Computed values

Task: estimate the r2SCAN result for an O atom (neighbours Ga at 1.90 Å (which has 4 O), Ga at 1.95 Å (4 O), Zn at 2.09 Å (4 O), In at 2.31 Å (4 O); 2.86 Å from the defect) at an O vacancy (charge +2; the missing O was bonded to 1 In and 2 Ga; nearest metals In at 2.1 Å, Ga at 2.6 Å, Ga at 2.6 Å, In at 3.3 Å and Zn at 3.4 Å) in InGaZnO4 (amorphous, low density, 5.53 g/cm³) (remark: such values missed their lab check; a learned potential made the glass; the sign means little, as η is near 1).
Answer: ¹⁷O quadrupole coupling constant (C_Q) -2.25 MHz and EFG asymmetry parameter η 0.93